{"formula": "Ti–O bond rupture upon OH⁻ attack on the Ti-silicate model compound Ti(OH)3-OSi(OH)3 in aqueous media", "case": "3 further explicit waters, etchant at 1 mol/L, hydrolysis", "xc": "r2SCAN-D4/SMD//B3LYP-D4", "remark": "this method missed its lab check; the change with temperature is unreliable; the vibrations don't confirm a saddle; the metal has fewer neighbors than in many solids, so may react far more easily than its film; the metal may hold too few waters; ωB97M-V's barriers on metals are below measured ones; forms with a further bridge, which can be much lower, were left out", "log10 of the Eyring rate constant per bond (s⁻¹) at 80 °C and 1 M etchant": 6.5}
{"formula": "Si(OH)3–OSi(OH)3 + H2O (aqueous Si–O cleavage, SiO2 cluster model)", "case": "3 further explicit waters, in pure water, associative path", "xc": "DLPNO-CCSD(T)/CBS//B3LYP-D4 plus ωB97M-V/SMD solvation", "remark": "this method missed its lab check; the change with temperature is unreliable", "log10 of the pseudo-first-order Eyring rate constant per bond in s⁻¹ at 80 °C in pure water": -2.5, "log10 of the pseudo-first-order Eyring rate constant per bond in s⁻¹ at 160 °C in pure water": -1.6}
{"formula": "aqueous-phase H2O2 oxidation of the Si-Si bond in SiH2-Si on a silicon (100) surface modeled by an edge of a ten-atom silicon cage with H termination", "case": "3 further explicit waters, etchant at 1 mol/L, multistep oxidation", "xc": "r2SCAN-D4/SMD//B3LYP-D4", "remark": "this method missed its lab check; the change with temperature is unreliable; a lower path may exist", "log10 of the Eyring rate constant per bond (s⁻¹) at 80 °C and 1 M etchant": -3.8}
{"formula": "aqueous cleavage of the Ga-O bond of Ga(OH)2(H2O)-OIn(OH)2(H2O) (a cluster model of an oxide of In, Ga, Zn or Sn, such as IGZO or ITO) by HF2⁻", "case": "3 further explicit waters, etchant at 1 mol/L, a path on which the metal first binds the new group", "xc": "LC-ωPBE-D3(BJ)/SMD//B3LYP-D4", "remark": "this method missed its lab check; the change with temperature is unreliable; rough, as its top isn't a saddle; the metal has fewer neighbors than in many solids, so may react far more easily than its film; the metal may hold too few waters; ωB97M-V's barriers on metals are below measured ones; forms with a further bridge, which can be much lower, were left out", "log10 of the Eyring rate constant per bond (s⁻¹) at 80 °C and 1 M etchant": 10.7}
{"formula": "Si-N bond breaking by H2O (HF-assisted, aqueous, Si3N4 cluster model Si(OH)3-NH2)", "case": "3 further explicit waters, etchant at 1 mol/L, associative path", "xc": "LC-ωPBE-D3(BJ)/SMD//B3LYP-D4", "remark": "this method missed its lab check; the change with temperature is unreliable; another path, with a much lower barrier, may be taken instead; ωB97M-V's Si-N barriers are far below those from measured etch rates", "log10 of the Eyring rate constant per bond (s⁻¹) at 80 °C and 1 M etchant": 8.7}
{"formula": "the aqueous oxidation of the Si-Si bond of SiH-Si across the dimer of a nine-atom cage cut from Si(100) and capped with H (a cluster model of silicon) by peracetic acid", "case": "3 further explicit waters, etchant at 1 mol/L, one-step oxidation", "xc": "r2SCAN-D4/SMD//B3LYP-D4", "remark": "this method missed its lab check; the change with temperature is unreliable", "log10 of the Eyring rate constant per bond (s⁻¹) at 80 °C and 1 M etchant": 0.5}
{"formula": "Si-N bond breaking by H2O (HF-assisted, aqueous, Si3N4 cluster model SiF3-NHSiH3)", "case": "3 further explicit waters, etchant at 1 mol/L, associative path", "xc": "r2SCAN-D4/SMD//B3LYP-D4", "remark": "this method missed its lab check; the change with temperature is unreliable; another path, with a much lower barrier, may be taken instead; rough, as its top isn't a saddle; ωB97M-V's Si-N barriers are far below those from measured etch rates", "log10 of the Eyring rate constant per bond (s⁻¹) at 80 °C and 1 M etchant": 7.5}
{"formula": "Si(GeH3)2(SiH3)-H + OH⁻ (aqueous Si-H cleavage, SiGe cluster model)", "case": "3 further explicit waters, etchant at 1 mol/L, associative path", "xc": "PBE0-D3(BJ)/SMD//B3LYP-D4", "remark": "this method missed its lab check; the change with temperature is unreliable", "log10 of the Eyring rate constant per bond (s⁻¹) at 80 °C and 1 M etchant": -0.1}